We ran PBEsol on a neutral Si-site vacancy (V_Si) in GeSiN₂O [#8] (30-atom cell) and found that its total magnetic moment per cell is 4 μ_B and its highest spin magnetic moment among all atomic sites is 0.879 μ_B. When a neutral F-site vacancy (v_F) in rutile-type VF₂ (under +0.5% of biaxial strain in the (001) plane, 24-atom cell) is calculated with PBE, the total magnetic moment per cell is 24.94 μ_B and the highest spin magnetic moment among all atomic sites is 3.405 μ_B. We ran PBE on a neutral Al self-interstitial (Alᵢ) in ScAlN₂ [#160] (28-atom cell) (remark: doubtful: the cell isn't fully relaxed) and found that its total magnetic moment per cell is 0.785 μ_B and its highest spin magnetic moment among all atomic sites is 0.187 μ_B. When Sn-site In (In_Sn) in TiSnO₄ [#119] (1 in 5) is calculated with PBE (remark: doubtful), the total magnetic moment per cell is 1 μ_B. When Sr-site La (La_Sr) in SrCaTi₂O₆ [#121] (1 in 4) is calculated with r2SCAN+D3(BJ) (remark: doubtful), the total magnetic moment per cell is 0.433 μ_B and the highest spin magnetic moment among all atomic sites is 0.040 μ_B. We ran PBE on Al-site Ti (Ti_Al) (next to 4 P) in Al₂PAs [#115] (1 in 16) and found that its total magnetic moment per cell is 1 μ_B and its highest spin magnetic moment among all atomic sites is 0.680 μ_B. When Ga substituting for Ge (site 2 of 2) in HfZrGe2O8 [I-4] (25% Ga) is calculated with PBEsol, the total magnetic moment per cell is 1 μ_B and the highest spin magnetic moment among all atomic sites is 0.098 μ_B. We ran PBE on O-site N (N_O) in Li₈HfO₆ [#148] (8.33% N) and found that its total magnetic moment per cell is 0.999 μ_B and its highest spin magnetic moment among all atomic sites is 0.504 μ_B. When Pt-site Ni (Ni_Pt) in RhPt [#166] (25% Ni) is calculated with PBEsol (remark: doubtful), the total magnetic moment per cell is 1.829 μ_B. When a neutral Mg-site vacancy (V_Mg) in MgBeZn₂S₄ [#160] (32-atom cell) is calculated with PBEsol+D3 (remark: doubtful: the moment doesn't fit the electron count, so bands are partly filled on this k-mesh), the total magnetic moment per cell is 0.857 μ_B and the highest spin magnetic moment among all atomic sites is 0.261 μ_B. When a neutral Cr interstitial in AuCrV2O7 [C2] (33-atom cell) is calculated with LDA, the total magnetic moment per cell is 15 μ_B and the highest spin magnetic moment among all atomic sites is 2.890 μ_B. We ran optB86b-vdW on C substituting for N (3-fold site) in InAl2N3 [Cmc21] (16.7% C) and found that its total magnetic moment per cell is 1 μ_B and its highest spin magnetic moment among all atomic sites is 0.282 μ_B. We ran PBEsol on a neutral Se-on-Pb antisite (next to 2 S and 4 Se) in Pb2SSe [P4/mmm] (32-atom cell) (remark: doubtful: the moment doesn't fit the electron count, so bands are partly filled on this k-mesh) and found that its total magnetic moment per cell is 0.664 μ_B and its highest spin magnetic moment among all atomic sites is 0.182 μ_B. We ran PBEsol on Sb substituting for S in rock-salt CdS [Fm-3m] (1 in 16) (remark: doubtful: the moment doesn't fit the electron count, so bands are partly filled on this k-mesh) and found that its total magnetic moment per cell is 0.768 μ_B and its highest spin magnetic moment among all atomic sites is 0.095 μ_B. When a neutral As-site vacancy (V_As) (site 1 of 2) in Al₂AsSb [#8] (32-atom cell) is calculated with PBE (remark: doubtful), the total magnetic moment per cell is 0.333 μ_B and the highest spin magnetic moment among all atomic sites is 0.020 μ_B. When In substituting for Ni in Ni [Fm-3m] (6.25% In) is calculated with LDA (remark: doubtful), the total magnetic moment per cell is 7.425 μ_B. We ran PBEsol on N-site O (O_N) in a sheet of BN (1 in 16) and found that its total magnetic moment per cell is 1 μ_B and its highest spin magnetic moment among all atomic sites is 0.035 μ_B. When a neutral As-site vacancy (V_As) in Ga₂PAs [#156] (36-atom cell) is calculated with HSE03 (remark: doubtful), the total magnetic moment per cell is 1 μ_B. When Sb substituting for Mg (next to 1 S and 3 Se) in Mg3SSeTe [P3m1] (1 in 12) is calculated with PBE (remark: doubtful: the moment doesn't fit the electron count, so bands are partly filled on this k-mesh), the total magnetic moment per cell is 0.776 μ_B and the highest spin magnetic moment among all atomic sites is 0.195 μ_B. We ran PBE+D3(BJ) on Ga-site Pb (Pb_Ga) (next to 1 In and 3 Se) in InGa₃Se₂S₂ [#156] (1 in 12) (remark: doubtful: the moment doesn't fit the electron count, so bands are partly filled on this k-mesh) and found that its total magnetic moment per cell is 0.728 μ_B and its highest spin magnetic moment among all atomic sites is 0.067 μ_B. When Mn substituting for Zn (site 1 of 3) in MgZn3O4 [Cm] (under -2.4% of biaxial strain in the (11-20) plane, 1 in 12) is calculated with r2SCAN, the total magnetic moment per cell is 5 μ_B and the highest spin magnetic moment among all atomic sites is 3.931 μ_B. When a neutral C-site vacancy (V_C) (site 3 of 6) in SnSi₅C₆ [#156] (36-atom cell) is calculated with PBE (remark: doubtful), the total magnetic moment per cell is 0.400 μ_B and the highest spin magnetic moment among all atomic sites is 0.036 μ_B. When Mo-site Re (Re_Mo) (site 1 of 2) in WMo₃S₈ [#187] (11.1% Re) is calculated with PBEsol (remark: doubtful), the total magnetic moment per cell is 0.383 μ_B and the highest spin magnetic moment among all atomic sites is 0.157 μ_B. We ran PBEsol on Ga-site Si (Si_Ga) in GaAlS₃ [#148] (12.5% Si) (remark: doubtful) and found that its total magnetic moment per cell is 0.248 μ_B and its highest spin magnetic moment among all atomic sites is 0.046 μ_B.